Simulation summary

Calculations on a surface O atom (bonded to Si, and to Si of the adsorbate; level with the adsorbate-free surface's top heavy atom) beside the adsorbed product of the step O-H* + SiMe3(NC4H8) → O-SiMe2(NC4H8)* + CH4 on α-cristobalite SiO2(101) with 4.9 Q³ silanols/nm² (adsorbed at an areal density of 0.61/nm²) with r²SCAN+rVV10 (remark: the product may have lower forms) yield a bond length O-Si of 1.61 Å and a bond length O-Si (to the adsorbate) of 1.64 Å.